Within r²SCAN, La$_2$PdAs$_2$ (P6$_3$/mmc, no. 194) is found to have a bulk modulus B$_0$ of 86 GPa.

Within r2SCAN+rVV10, Tl3InBr6 (P21/c) is found to have a magnetic moment per atom of 0.00 μB/atom.

NaCl-type mercury(II) sulfide was studied in r2SCAN+rVV10, where its magnetic moment per atom equals 0.00 μB/atom.

half-Heusler LuPdSb was studied in HSE06, where its calculated direct gap E$_g$^dir equals 1.17 eV and its calculated E$_g$ (with SOC) equals 0.30 eV.

ThTeSe (P2$_1$3, no. 198) was studied in r²SCAN, where its mass per unit volume equals 7.17 g/cm3, its E$_{hull}$ (compound itself excluded from the hull) equals 136 meV/atom and its cohesive energy equals 5.25 eV/atom.

Cs$_2$Hf$_6$O$_{13}$ (C2/m, no. 12) was studied in r2SCANh, where its mean atomic volume equals 15.9 Å^3/atom.

La3TeS2Br3 (P21/m) was studied in r2SCAN+D4, where its mass fraction released as Br in the first step equals 18.8 %.

LaLuTe$_3$ (Cmcm, no. 63) was studied in BEEF-vdW, where its ΔE$_f$ equals -1.46 eV/atom.

Pb$_2$SnF$_6$ (Imm2, no. 44) was studied in PBE, where its ΔE$_f$ equals -2.31 eV/atom.

NaMn4O8 (P42/m) was studied in r2SCAN+U, where its mean atomic volume equals 10.8 Å^3/atom.

Mn(OH)Br (C2/m, no. 12) was studied in r2SCAN+rVV10, where its maximum local moment m$_{max}$ equals 4.16 μB, its saturation magnetization equals 0.00 T and its min(E$_{non}$-FM) − E$_{FM}$ equals -9 meV per magnetic atom.

Within r2SCAN+rVV10, Ni$_2$TaTe$_2$S (P2$_1$/m, no. 11) is found to have a mean atomic volume of 21.1 Å^3/atom.